Q: What does HSE06 give for a (112̄0) thin film of As2 Ir1 La1 (slab thickness of about 10 Å, surface indexed in the ordered cell)?
A: The calculated band gap Eg is 0.00 eV.

Q: What does r²SCAN give for the (110) surface of C4 Hf3 Zr1 (P4/mmm) (9.2 Å slab)?
A: The calculated band gap Eg is 0.00 eV.

Task: estimate the HSE06 result for Fe1 Mn1 Pt2 (Cmmm).
Answer: calculated band gap Eg 0.00 eV

Q: What does PBE0 give for ZnCoTe2O6 (P21/c)?
A: The calculated band gap Eg is 4.59 eV.

Q: What does vdW-DF3-opt2 give for the (110) surface of Au2 La1 Ni1 (Cmcm) (11.5 Å slab)?
A: The calculated band gap Eg is 0.00 eV.

Task: estimate the PBEsol result for the (112̄0) surface of C1 Ge2 Si3 (P3m1) (3.6 Å slab).
Answer: calculated band gap Eg 0.53 eV

Q: What does HSE06 give for the (100) surface of LaRuNiAs2 (P4/nmm) (4.2 Å film)?
A: The calculated band gap Eg is 0.00 eV.

Task: estimate the HISS result for the (010) surface of Ag2 Ga1 S3 (Cc) (12.0 Å slab).
Answer: calculated band gap Eg 0.00 eV

Task: estimate the HSE12s result for the (010) surface of Ga2 Ir1 La5 (Pbam) (6.0 Å slab).
Answer: calculated band gap Eg 0.00 eV

Q: What does PBEsol give for the (112̄0) surface of C1 Mn2 Zn1 (R3̄m) (4.2 Å slab)?
A: The calculated band gap Eg is 0.00 eV.

Q: What does rVV10 give for Ga3TeSeS (Cm)?
A: The calculated band gap Eg is 0.37 eV.

Task: estimate the HSE06 result for the (001) surface of Gd1 Ge1 Sc1 (I4/mmm) (15.5 Å slab).
Answer: calculated band gap Eg 0.00 eV